Q: What does r2SCAN+rVV10 give for cubic CuAu3Sn4Sb4 (space group P-43m) (remark: doubtful: it includes the strain energy of another functional's geometry)?
A: The mixing energy relative to AuSnSb and CuSnSb in the F-43m structure is 7.646 meV per atom.